Al₅GaN₆ (space group P31m, trigonal), uniaxial strain ε = -4.5% along [0001] by PET-OMat-S (machine-learned potential) => average volume per atom 10.5 Å^3/atom
Al₂Ga₃InN₆ (space group Cm, monoclinic) by PBE+D3(BJ) (remark: doubtful) => hole effective mass mh* harmonically averaged over directions 0.642 m₀
Sc2Nb2AuAg (space group P1), P1 order by DFT-PBE => average volume per atom 19.5 Å^3/atom
Ge₂SbScTe₅ (space group P3m1, trigonal) by rev-vdW-DF2 => density ρ 6.016 g/cc, average nearest-neighbor distance 2.932 Å, a 4.215 Å, c 17.04 Å, average distance from the Sc site to its 6 nearest neighbors 2.951 Å